Calculated properties

We ran r²SCAN+U on NaV3O7 (Pmn2_1) and found that its ρ_calc is 3.47 g/cm³ and its decomposition energy ΔE_d (compound minus competing phases) is 31 meV/atom.